DFT results

r2SCAN+rVV10 predicts that H-passivated 4H-SiC(000-1), one H per surface C, after H→I exchange of 6.1 atoms per nm² (0.98 nm² supercell) (remark: from a provisional projection; on the hexagonally stacked one of this polytype's two terraces) has an average ICOHP of the I-C bonds for added I coordinated to 1 C of -4.71 eV and a mean ICOBI per I–C bond, added I with 1 C neighbors of 0.90.